Simulation summary

With r²SCAN+rVV10, we obtain for KLiTeCl$_{6}$ [#149] a valence-band hole effective mass within the ab plane of 16 m0 and a hole effective mass along the c axis of 9.0 m0. With r²SCAN+U shifted to the HSE06 gap, we obtain for Li$_{7}$Co$_{5}$O$_{12}$ (lithium cobalt oxide) [#2] a static refractive index n(0) of 2.36, an optical dielectric constant of 5.56, an index of refraction n for 589 nm light of 2.53, a Δn(λ → ∞) of 0.253, a birefringence at 589 nm of 0.305 and a direct absorption onset at α = 1 μm⁻¹ of 2.53 eV. Calculations on Ba$_{3}$Ti$_{3}$O$_{8}$ (barium titanium oxide) [#2] with r²SCAN+U yield a spacing between the uppermost valence band and the next one of like spin of 0.38 eV. With r²SCAN, we obtain for FrRbSO4 [P3m1] a formation energy of -1.99 eV atom⁻¹. With GW (G₀W₀@r²SCAN), we obtain for half-Heusler TaRuSb a calculated energy band gap of 0.95 eV. With r²SCAN, we obtain for the Y-Hf-Ni compound YHfNi [#129] a mean atomic volume of 21.5 Å³ per atom. Calculations on CaCu(SeO$_{3}$)$_{2}$ (calcium copper selenite) [#15] with r²SCAN yield a minimum Se–O interatomic distance of 1.66 Å, a minimum Cu–O interatomic distance of 1.93 Å and a minimum Ca–O interatomic distance of 2.43 Å. Calculations on C5H4Cl2Cu3N3 [P21/m] with r²SCAN+rVV10 yield a volumetric mass density of 2.97 g/cm³.